Computed values

diamond-cubic Ge [Fd-3m], Bi on Ge's site next to Ga on Ge's site, at the measured lattice, charge 0; r²SCAN; average Bader charge of 3 Ge atoms 3.0 Å from the defect center -0.10 e; average Bader charge of 3 Ge atoms 3.4 Å from the defect center -0.02 e; average Bader charge of 5 Ge atoms 4.1 Å from the defect center 0.00 e; average Bader charge of 3 Ge atoms 4.9 Å from the defect center 0.00 e